GGA-PBEsol run on CsTl2NbSe4 [I-42m] finished: formation energy = -0.72 eV atom⁻¹
GGA-PBEsol run on LaAg5 [F-43m] finished: mean density of states in a window of roughly ±0.2 eV centred on E_F = 0.540 states/eV per atom, G_VRH = 29.35 GPa, Young's modulus (Voigt–Reuss–Hill average) = 79.88 GPa, stiffness matrix element C11 = 132.5 GPa, stiffness matrix element C12 = 77.51 GPa, stiffness matrix element C44 = 30.65 GPa